r2SCAN meta-GGA run on Au4Al intermetallic (P2_13, No. 198) finished: Au 5d projected DOS at the Fermi level (states/eV per Au atom) = 0.082, Al 3p projected DOS at the Fermi level (states/eV per Al atom) = 0.39
r2SCAN meta-GGA run on La3Pd2Al7 intermetallic (R-3m, No. 166) finished: La 5d projected DOS at the Fermi level (states/eV per La atom) = 0.68, La 4f projected DOS at the Fermi level (states/eV per La atom) = 0.073, Pd 4d projected DOS at the Fermi level (states/eV per Pd atom) = 0.16, Al 3p projected DOS at the Fermi level (states/eV per Al atom) = 0.30
r2SCAN meta-GGA run on Sr2Ca5Sn3N2 (Cmmm) finished: Sr 4d projected DOS at the Fermi level (states/eV per Sr atom) = 0.13, Ca 3d projected DOS at the Fermi level (states/eV per Ca atom) = 0.030, Sn 5s projected DOS at the Fermi level (states/eV per Sn atom) = 0.030, Sn 5p projected DOS at the Fermi level (states/eV per Sn atom) = 0.16, N 2p projected DOS at the Fermi level (states/eV per N atom) = 0.029
r2SCAN meta-GGA run on Ta3VMo2 intermetallic (P4/mmm, No. 123) finished: Ta 5d projected DOS at the Fermi level (states/eV per Ta atom) = 0.62, V 3d projected DOS at the Fermi level (states/eV per V atom) = 1.12, Mo 4d projected DOS at the Fermi level (states/eV per Mo atom) = 0.63
r²SCAN+rVV10 run on CuSnSbTe3 (P2_1/m, No. 11) finished: Cu 3d projected DOS at the Fermi level (states/eV per Cu atom) = 0.20, Sn 5s projected DOS at the Fermi level (states/eV per Sn atom) = 0.017, Sn 5p projected DOS at the Fermi level (states/eV per Sn atom) = 0.36, Sb 5s projected DOS at the Fermi level (states/eV per Sb atom) = 0.010, Sb 5p projected DOS at the Fermi level (states/eV per Sb atom) = 0.36, Te 5s projected DOS at the Fermi level (states/eV per Te atom) = 0.022
r2SCAN meta-GGA run on Sc3Sb2S (P-3m1, No. 164) finished: Sc 3d projected DOS at the Fermi level (states/eV per Sc atom) = 0.51, Sb 5s projected DOS at the Fermi level (states/eV per Sb atom) = 0.005, Sb 5p projected DOS at the Fermi level (states/eV per Sb atom) = 0.094, S 3p projected DOS at the Fermi level (states/eV per S atom) = 0.040
r2SCAN meta-GGA run on LaMgIrIn3 intermetallic (Pmma, No. 51) finished: La 5d projected DOS at the Fermi level (states/eV per La atom) = 0.60, La 4f projected DOS at the Fermi level (states/eV per La atom) = 0.087, Ir 5d projected DOS at the Fermi level (states/eV per Ir atom) = 0.38, In 5s projected DOS at the Fermi level (states/eV per In atom) = 0.025, In 5p projected DOS at the Fermi level (states/eV per In atom) = 0.38
r2SCAN meta-GGA run on Ti3FeCo2 (P4/mmm) finished: Ti 3d projected DOS at the Fermi level (states/eV per Ti atom) = 0.52, Fe 3d projected DOS at the Fermi level (states/eV per Fe atom) = 0.31, Co 3d projected DOS at the Fermi level (states/eV per Co atom) = 0.19
r2SCAN meta-GGA run on lanthanum nickel boride (LaNi2B) (P6_222, No. 180) finished: La 5d projected DOS at the Fermi level (states/eV per La atom) = 0.44, La 4f projected DOS at the Fermi level (states/eV per La atom) = 0.096, Ni 3d projected DOS at the Fermi level (states/eV per Ni atom) = 0.39, B 2p projected DOS at the Fermi level (states/eV per B atom) = 0.42
r²SCAN+rVV10 run on Ca2NiRh intermetallic (R3m, No. 160) finished: Ca 3d projected DOS at the Fermi level (states/eV per Ca atom) = 0.28, Ni 3d projected DOS at the Fermi level (states/eV per Ni atom) = 1.46, Rh 4d projected DOS at the Fermi level (states/eV per Rh atom) = 1.13
r2SCAN meta-GGA run on SmRu2B2 (Fddd) finished: Sm 5d projected DOS at the Fermi level (states/eV per Sm atom) = 0.24, Ru 4d projected DOS at the Fermi level (states/eV per Ru atom) = 0.51, B 2p projected DOS at the Fermi level (states/eV per B atom) = 0.14
r2SCAN meta-GGA run on GdPt4In intermetallic (F-43m, No. 216) finished: Gd 5d projected DOS at the Fermi level (states/eV per Gd atom) = 0.31, Gd 4f projected DOS at the Fermi level (states/eV per Gd atom) = 0.045, Pt 5d projected DOS at the Fermi level (states/eV per Pt atom) = 0.43, In 5s projected DOS at the Fermi level (states/eV per In atom) = 0.046, In 5p projected DOS at the Fermi level (states/eV per In atom) = 0.60